amorphous SiO$_2$ with 4.1 OH per 100 Å² of surface, (cyclopentadienyl)tris(dimethylamido)hafnium adsorbed on a full inhibitor layer of trimethoxy(propyl)silane (bound by Si(nPr)(OMe)3 + H* → SiC5H13O2* + CH4O; 2.8 per nm²), less one molecule per cell,, supercell area of 1.45 nm²; transition-state theory on r2SCAN+rVV10 (remark: not checked against measurements; one patch of a glass that a learned potential made; the adsorbed precursor has a lower state, perhaps behind a barrier; the slab has a lower form; with estimated vibrations); Arrhenius activation energy of molecular desorption (250 °C) 0.81 eV; log10 of the prefactor of molecular desorption in s⁻¹ (250 °C) 19.1; log10 of the rate constant of molecular desorption in s⁻¹ (150 °C) 9.4; log10 of the rate constant of molecular desorption in s⁻¹ (250 °C) 11.3; log10 of the rate constant of molecular desorption in s⁻¹ (350 °C) 12.5
amorphous Si3N4 with 4.3 NH2 and 4.3 NH per nm², Mo(CO)6 adsorbed on a full inhibitor layer of 2,2,6,6-tetramethyl-3,5-heptanedione (enol) (bound by Hthd + NH2* → C11H19O2* + NH3; 1.7 per nm²), less one molecule per cell,, 1.16 nm² cell; transition-state theory on HSE06-D3(BJ)//r2SCAN+rVV10 (remark: not checked against measurements; one patch of a glass that a learned potential made; the reference layer relaxed to a lower form; the slab has a lower form; with estimated vibrations); Arrhenius activation energy of molecular desorption (250 °C) 0.64 eV; log10 of the rate constant of molecular desorption in s⁻¹ (150 °C) 8.8; log10 of the rate constant of molecular desorption in s⁻¹ (250 °C) 10.3; log10 of the rate constant of molecular desorption in s⁻¹ (350 °C) 11.2